Task: estimate the DD-PBE0 on HSE06 geometries result for the Sc_Ga–Mn_Ga complex in wurtzite gallium mononitride (charge +2, spin 1, about Cs symmetry, nucleus: Ga with 4 N at 1.92 to 2.06 Å, 3.27 Å from the atom with the most spin, mean of 2 alike) (remark: the isotropic part lacks core polarization).
Answer: gallium-69 contact hyperfine constant 25.4 MHz and dipolar hyperfine coupling T(⁶⁹Ga) (A∥ = A_iso + 2T) 1.62 MHz

Task: estimate the HSE result for an Au_Ga center in ZB gallium monoarsenide (charge 0, spin 1, about C3v symmetry, nucleus: Ga with 4 As at 2.45 to 2.47 Å, 3.99 Å from the atom with the most spin, mean of 6 alike) (remark: the ground state is unsure; sensitive to the k-mesh; the isotropic part lacks core polarization).
Answer: gallium-69 contact hyperfine constant -8.09 MHz and dipolar hyperfine coupling T(⁶⁹Ga) (A∥ = A_iso + 2T) 2.90 MHz

Q: What does PBEsol on HSE06 geometries give for the Zn_Ga–Ti_Ga complex in β-gallium sesquioxide (C2/m, No. 12) (charge +1, spin 1/2, on the Ga site with 4 O at a mean 1.84 Å and the Ga site with 6 O at a mean 2.00 Å, about C1 symmetry, nucleus: Ga with 4 O at 1.81 to 1.91 Å, 1.91 Å from the atom with the most spin) (remark: the isotropic part lacks core polarization)?
A: The gallium-69 contact hyperfine constant is -51.8 MHz and the dipolar hyperfine coupling T(⁶⁹Ga) (A∥ = A_iso + 2T) is -1.24 MHz.

Q: What does PBEsol on HSE06 geometries give for Au on Ga's site in zinc-blende GaP (F-43m) (charge +1, spin 3/2, about Td symmetry, nucleus: Ga with 4 P at 2.36 Å, 7.7 Å from the atom with the most spin, mean of 12 alike) (remark: the ground state is unsure; a mean over unlike nuclei or directions; not a gapped ground state in this method; the isotropic part lacks core polarization)?
A: The gallium-69 contact hyperfine constant is 1.84 MHz and the dipolar hyperfine coupling T(⁶⁹Ga) (A∥ = A_iso + 2T) is 0.58 MHz.